DFT results

PBE0-D3(BJ)/SMD//B3LYP-D4 gives the aqueous oxidation of the Ge-Ge bond of GeH-Ge at a corner of a ten-atom cage cut from germanium and capped with H, as on a (111) face (a cluster model of germanium) by HO2⁻ (extra explicit H2O: 3, etchant: 1 mol/L, reaction type: multistep oxidation) (remark: this method missed its lab check; the change with temperature is unreliable; ωB97M-V's barriers for Ge and SiGe are far above those from measured etch rates) a log10 of the Eyring rate per bond in s⁻¹ (80 °C, 1 mol/L of etchant) of -4.7. r²SCAN-D4/SMD//B3LYP-D4 predicts that the tin-oxo resist model compound Sn(CH3)(OH)2-OSn(OH)2CH3 undergoing Sn–O cleavage by H3PO4 in aqueous medium (3 additional explicit water molecules, 1 M etchant, pathway in which the metal first binds the incoming group) (remark: this method missed its lab check; the change with temperature is unreliable; a deeper minimum may come first, from which it would be higher; rough, as its top isn't a saddle; the metal has fewer neighbors than in many solids, so may react far more easily than its film; the metal may hold too few waters; ωB97M-V's barriers on metals are below measured ones; forms with a further bridge, which can be much lower, were left out) has a log10 of the Eyring rate per bond in s⁻¹ (80 °C, 1 mol/L of etchant) of 8.3 and a log10 of the Eyring rate per bond in s⁻¹ (160 °C, 1 mol/L of etchant) of 9.3. PBE0-D3(BJ)/SMD//B3LYP-D4 predicts that the aqueous cleavage of the Si-N bond of Si(OSi(OH)3)(OH)2-NHSiH3 (a cluster model of nitride with silica on it) by H2PO4⁻ (plus 3 explicit H2O, etchant conc. 1 M, proceeding associatively) (remark: this method missed its lab check; the change with temperature is unreliable; ωB97M-V's Si-N barriers are far below those from measured etch rates) has a log10 of the Eyring rate per bond in s⁻¹ (80 °C, 1 mol/L of etchant) of 5.6 and a log10 of the Eyring rate per bond in s⁻¹ (160 °C, 1 mol/L of etchant) of 5.1. r²SCAN-D4/SMD//B3LYP-D4 gives Si-Si oxidation in the SiH2(SiH3)-SiH3 silicon cluster model by H2O2(aq) (extra explicit H2O: 4, etchant: 1 mol/L, reaction type: multistep oxidation) (remark: this method missed its lab check; the change with temperature is unreliable) a log10 of the Eyring rate per bond in s⁻¹ (80 °C, 1 mol/L of etchant) of -1.2. PBE0-D3(BJ)/SMD//B3LYP-D4 predicts that the aqueous cleavage of the Ta-O bond of TaO(OH)2-OTaO(OH)2 (a cluster model of Ta2O5) by HF (1 further explicit water, etchant at 1 mol/L, a path on which the metal first binds the new group) (remark: this method missed its lab check; the change with temperature is unreliable; the metal has fewer neighbors than in many solids, so may react far more easily than its film; the metal may hold too few waters; ωB97M-V's barriers on metals are below measured ones; forms with a further bridge, which can be much lower, were left out) has a log10 of the Eyring rate per bond in s⁻¹ (80 °C, 1 mol/L of etchant) of 5.0. ωB97M-V/C-PCM//B3LYP-D4 predicts that the aqueous oxidation of the Si-B bond of SiF3-BH3⁻ (a cluster model of boron-doped silicon) by peracetic acid (extra explicit H2O: 3, etchant: 1 mol/L, reaction type: multistep oxidation) (remark: this method missed its lab check; the change with temperature is unreliable) has a log10 of the Eyring rate per bond in s⁻¹ (80 °C, 1 mol/L of etchant) of -7.3. r²SCAN-D4/SMD//B3LYP-D4 gives the aqueous cleavage of the Hf-N bond of HfF3-NH2 (a cluster model of the oxidised surface of a nitride of Hf) by F⁻ (3 further explicit waters, etchant at 1 mol/L, a path on which the metal first binds the new group) (remark: this method missed its lab check; the change with temperature is unreliable; the metal has fewer neighbors than in many solids, so may react far more easily than its film; the metal may hold too few waters; ωB97M-V's barriers on metals are below measured ones) a log10 of the Eyring rate per bond in s⁻¹ (80 °C, 1 mol/L of etchant) of 5.5. ωB97M-V/C-PCM//B3LYP-D4 predicts that the aqueous cleavage of the Si-N bond of SiH(NH2)2-NHSiH3 (a cluster model of hydrogen-rich nitride or polysilazane) by water (helped by H3PO4) (3 further explicit waters, etchant at 1 mol/L, associative path) (remark: this method missed its lab check; the change with temperature is unreliable; probably overstates the barrier, as another protonated group would leave first; another of the molecules may react from a side branch more easily; ωB97M-V's Si-N barriers are far below those from measured etch rates) has a log10 of the Eyring rate per bond in s⁻¹ (80 °C, 1 mol/L of etchant) of 3.0 and a log10 of the Eyring rate per bond in s⁻¹ (160 °C, 1 mol/L of etchant) of 4.6. ωB97M-V/C-PCM//B3LYP-D4 gives the aqueous cleavage of the Si-Ge bond of SiH2-Ge on an edge of a ten-atom cage cut from silicon and capped with H, as on a (100) face, with Si elsewhere (a cluster model of SiGe) by HF2⁻ (plus 3 explicit H2O, etchant conc. 1 M, proceeding associatively) (remark: this method missed its lab check; the change with temperature is unreliable; rough, as its top isn't a saddle; ωB97M-V's barriers for Ge and SiGe are far above those from measured etch rates) a log10 of the Eyring rate per bond in s⁻¹ (80 °C, 1 mol/L of etchant) of 1.0. r²SCAN-D4/SMD//B3LYP-D4 gives the cleavage of the In–O bond of the indium silicate cluster model In(OH)2(H2O)-OSi(OH)3 by HF2⁻ in water (3 additional explicit water molecules, 1 M etchant, pathway in which the metal first binds the incoming group) (remark: this method missed its lab check; the change with temperature is unreliable; the metal has fewer neighbors than in many solids, so may react far more easily than its film; the metal may hold too few waters; ωB97M-V's barriers on metals are below measured ones; forms with a further bridge, which can be much lower, were left out) a log10 of the Eyring rate per bond in s⁻¹ (80 °C, 1 mol/L of etchant) of 7.9. LC-ωPBE-D3(BJ)/SMD//B3LYP-D4 gives HBr-mediated Ga–As bond scission in the GaAs model cluster GaCl2(H2O)-AsH2 in water (3 more waters included explicitly, 1 mol dm⁻³ etchant with its components already associated, metal first takes up the new ligand) (remark: this method missed its lab check; the change with temperature is unreliable; the metal has fewer neighbors than in many solids, so may react far more easily than its film; the metal may hold too few waters; ωB97M-V's barriers on metals are below measured ones) a log10 of the Eyring rate per bond in s⁻¹ (80 °C, 1 mol/L of preassociated etchant) of 5.9. r²SCAN-D4/SMD//B3LYP-D4 gives the aqueous cleavage of the Si-Ge bond of Si(GeH3)(OH)2-GeH3 (a cluster model of SiGe) by HF2⁻ (6 further explicit waters, etchant at 1 mol/L, associative path) (remark: this method missed its lab check; the change with temperature is unreliable; ωB97M-V's barriers for Ge and SiGe are far above those from measured etch rates) a log10 of the Eyring rate per bond in s⁻¹ (80 °C, 1 mol/L of etchant) of 4.2.